Calculated properties

## Si2H6 adsorbed on Si-terminated Mo3Si(110) precovered with 8.9 Cl per nm², 1.35 nm² cell
r2SCAN+rVV10//rev-vdW-DF2 results
remark: the same calculation in rev-vdW-DF2 missed its lab check on clean surfaces; an adsorbed state may be short-lived
ΔE_ads (negative for stable adsorption): -0.35 eV

## TiN(001)/a-HfO2/TiN(001) MIM structure, O atom (bonded to 2 Hf at 1.90 to 1.97 Å with an angle of 132°; 2.3 Å from the defect's centre; 2.3 Å into the amorphous HfO2 from the electrode's outer plane) at a Ti vacancy (in the electrode's outer plane) in a stack
PBEsol ΔSCF on r2SCAN geometries results
remark: atoms' shifts narrowly missed their lab check; one small model of the interface; the stack has a lower, rebuilt form; the oxide's binding energies are probably too high
O 1s BE (vs. EF, calibrated to one measured line): 530.08 eV

## SiH(GeH3)(OH)–GeH3 + H2O (aqueous Si–Ge cleavage assisted by NH3, SiGe cluster model), 1 M etchant, 3 more waters treated explicitly, associative channel
ωB97M-V/C-PCM//B3LYP-D4 results
remark: this method missed its lab check; the change with temperature is unreliable; ωB97M-V's barriers for Ge and SiGe are far above those from measured etch rates
lg(k/s⁻¹) per bond from Eyring theory at 80 °C and c(etchant) = 1 mol/L: 4.2

## bulk SnF4 crystal (I4/mmm), etch reaction SnF4(s) + 2 CH3SH(g) → SnF2(SCH3)2(g) + 2 HF(g)
r2SCAN+rVV10 results
energy of the overall reaction per atom removed: 1.60 eV

## breakup of surface-bound CH3OH into adsorbed CH3 and OH fragments on the (110) face of molybdenum already carrying 3.6 PF3 per square nanometer, lateral cell area: 1.12 nm²
optB88-vdW//rev-vdW-DF2 results
remark: not checked against measurements
reaction energy with each species adsorbed separately: -1.79 eV

## amorphous SiO_x network with stoichiometry x = 1.75 (represented by Si40O70), reaction Si-Si + NH3 → Si-NH2 + H-Si of one molecule with one Si-Si bond, one 2.3 Å bond picked to give a low product, attacked Si with 3 O + 1 Si and leaving Si with 3 O + 1 Si at 110°/110°/111° to the bond
r2SCAN+rVV10 results
remark: the glass is a bond-switching model; other bonds change too
zero-point vibrational energy (ZPVE) correction to the saddle-point energy relative to the free molecule and the gas-free glass: -0.01 eV

## aqueous SiH2(GeH3)-OH, before any attack on the bond shown by the dash
B3LYP-D4/C-PCM results
d(Si–O) for the bond to the leaving group: 1.669 Å

## CuAl2 (I4/mcm), C-F pair (interstitial C and interstitial F), θ phase structure, 96-site supercell, 3.10 Å apart, sharing no host neighbours, C beside 4 Al, F beside 2 Al
PBEsol on rescaled r2SCAN geometries results
remark: not checked against measurements; the interaction reaches far, so further shells and periodic images may matter
binding energy of the complex (positive if association is favoured): 0.223 eV

## Hf2Si2O5N2 (amorphous), reaction Si-O + HBr → Si-Br + H-O of one molecule with one Si-O bond, at one 1.6 Å bond picked for a low transition state and for a low product, with the attacked Si bonded to 3 O and 1 N, and the leaving O to 1 Si and 1 Hf at an angle of 137° to the bond
PBE0-D3(BJ) on r2SCAN+rVV10 geometries results
remark: a learned potential made the glass
theoretical Eg(Γ) before the molecule arrives: 4.96 eV
theoretical Γ-point band gap of the supercell in the pre-reaction complex: 4.98 eV

## 2H-aluminum nitride, Ce-for-Al substitution, neutral spin-1/2 center, direction-averaged
HSE06 (partly with r2SCAN force constants) + T-matrix and Boltzmann transport results
remark: the same calculation in r2SCAN missed its lab check; leaves out scattering by the defect's spin or reorientation
defect density threshold for 10% suppression of κph at T = 300 K: 1.5e+18 per cm³
defect density threshold for 50% suppression of κph at T = 300 K: 3.5e+19 per cm³

## (101) surface of α-cristobalite SiO2 with 4.9 Q³ silanols per nm², reaction O-SnBr3* + H2O → O-SnBr2(OH)* + HBr (co-reactant's ligand exchange; following O-H* + SnBr4 → O-SnBr3* + HBr; the grafted Sn is bonded to one O of the surface), lateral cell size 1.63 nm²
transition-state theory on HSE06-D3(BJ)//r2SCAN+rVV10 with a CCSD(T) cluster correction results
remark: r2SCAN+rVV10 missed its lab check on barriers; the products lie above the transition state
base-10 logarithm of the forward reaction rate constant (s⁻¹) from the adsorbed complex at 300 °C: 2.3
base-10 logarithm of the forward reaction rate constant (s⁻¹) from the adsorbed complex at 400 °C: 3.7

## B1 zirconium nitride, Nb-for-Zr substitution
DFT-PBEsol results
remark: not checked against measurements
Ω_rel: -2.7 Å3
slope of the defect formation energy versus biaxial strain in the (001) plane (tensile positive): 74 meV/%
strain derivative of the defect formation energy under uniaxial tension along [100]: 31 meV/%

## N_O defect near the interface between amorphous Al2O3 and the amorphous InGa3Zn2O8 beneath it, distance to interface 1 = 0.7 Å, in a-Al2O3, Al coordination number 3
TASK results
remark: one site in one model; shallow levels aren't counted; includes a wider rearrangement of the stack; a more oxidized form may be more stable; a charge that is stable in HSE06 wasn't tried in r2SCAN
stable charge state at the VBM of amorphous InGa3Zn2O8: 5 e
stable defect charge for the Fermi level at the bottom of the conduction band of amorphous InGa3Zn2O8: -1 e

## gaseous Be2Cl4 in the saturated vapor over solid BeCl2, extended framework, space group I41/acd, primitive cell containing 16 formula units
r2SCAN-D4//rev-vdW-DF2 results
remark: the same calculation in rev-vdW-DF2 missed its lab check on differences between like compounds; melting and decomposition are ignored
vapour-phase mole fraction at the temperature where the vapour pressure reaches 1 Torr: 0.41

## HZO (HfZrO4) (Pc, no. 7), Rh-for-Hf substitution, total magnetic moment 0 μB for q = -3 and 1 μB for q = -4, metastable configuration at q = -3
DD-r2SCAN results
remark: it has rearranged away from the named sites; a lower electronic state was found; one charge is never the lowest (negative U); the host also self-traps holes; such values missed their lab check
PL band width W(0 K) for hole capture by the -4 state: 0.49 eV

## amorphous In-Zn oxide (In:Zn = 1:5), O atom (bonded to 5 Zn; to 4 Zn without the defect; 3.93 Å from the defect) at interstitial H (charge +1; as a hydroxyl; nearest metals Zn at 2.2 Å, Zn at 2.3 Å, Zn at 2.4 Å, Zn at 2.5 Å and Zn at 2.6 Å)
DFT-r2SCAN results
remark: such values missed their lab check; a learned potential made the glass
¹⁷O quadrupole coupling constant (C_Q): 3.25 MHz
η (EFG): 0.35